Calculated properties

Q: What does r2SCAN give for the Sr6Nb2O11 (10-3) surface (No. 1)?
A: The surface energy is 1.00 J/m2.

Q: What does r2SCAN give for Ti2CrB2 (P4/mbm)?
A: The density ρ is 5.23 g/cm^3, the decomposition energy ΔEd (compound minus competing phases) is 42 meV atom⁻¹, the E_coh per atom is 5.72 eV per atom and the total DOS at the Fermi energy is 0.41 per eV per atom.

Task: estimate the rev-vdW-DF2 result for ScHI2 (No. 194).
Answer: ΔEf -1.03 eV per atom

Task: estimate the r2SCAN result for CrNbO4 (No. 109).
Answer: largest atom-resolved magnetic moment 2.37 μ_B, spontaneous magnetization 0.00 T and E(lowest non-FM order) − E(FM) -3 meV per magnetic atom

Task: estimate the r2SCAN result for the Ca13Au7 (11-20) surface (No. 148).
Answer: WF 2.75 eV

Q: What does r2SCAN give for the (310) surface of ScTi2PtN (I4/mcm)?
A: The surface energy is 2.34 J/m2.

Task: estimate the r²SCAN+rVV10 result for CdIn4Sb4Se (No. 8).
Answer: cell volume per atom 33.4 Å^3/atom

Task: estimate the r2SCAN result for a neutral missing Ni atom (V_Ni) in NiSeO4 (No. 63).
Answer: M_tot(with vacancy) − M_tot(pristine) 2.66 μ_B